Calculated properties

Compound; Space group; Method; Formation energy per atom [eV per atom]; measured
orthorhombic Li₃SbTe₃; Pna2₁; r2SCAN; -0.77; -
monoclinic CmSb₁₂As₁₁Te₃₆; Cm; r2SCAN+rVV10; -0.11; -
ζ-C₃Ta₄; -; r2SCAN; -0.71; -
orthorhombic PrPtY; Pnma; PBEsol; -0.84; -
triclinic Br₁₀Er₆Pt; P-1; r2SCAN+rVV10; -1.87; -
monoclinic Nb₃S₃Se; Cm; r2SCAN+rVV10; -1.18; -
tetragonal BrCdCl₂Rb; P4/mbm; r2SCAN+rVV10; -1.68; -
MgZnTiO4; P4122; r2SCAN; -2.79; -
tetragonal silver iodide; I4/mmm; HSE06+D3; -0.24; AgI (phase not stated): formation enthalpy = -61.84 kJ/mol (298 K)
rhombohedral As₂Mg₂Se₂Sr₃; R-3m; r2SCAN+rVV10; -1.71; -
orthorhombic Ba₈O₂₄Ta₄Zr₃; Cmmm; r2SCAN; -3.41; -
Ta3SiC2; P63/mmc; r2SCAN; -0.58; -